Q: What does TASK give for an oxygen vacancy close to the interface between SiO2 and the polar faces of 4H-SiC (model 3) (d = 3.8 Å into a-SiO2 from interface 1, 4H-SiC(0001) Si face / a-SiO2, 2 Si nearest neighbors) (remark: one site in one model; includes a wider rearrangement of the stack; its rebonding leaves an atom further out short of a bond; not converged with the cell's size; the same calculation in HSE06 missed its lab check)?
A: The transition level above valence band of 4H-SiC (+2/0) is 0.97 eV.

Q: What does DD-r²SCAN give for C incorporated on the Si sublattice adjacent to the N vacancy (C_{Si}–V_{N}) in beta-Si3N4 (3-fold Si-coordinated N site, mean distance 1.73 Å, total magnetic moment 1 μB for q = 0 and 0 μB for q = -1, metastable configuration for q = -1)?
A: The transition level above valence band (0/-1) is 4.73 eV and the transition level below conduction band (0/-1) is 2.22 eV.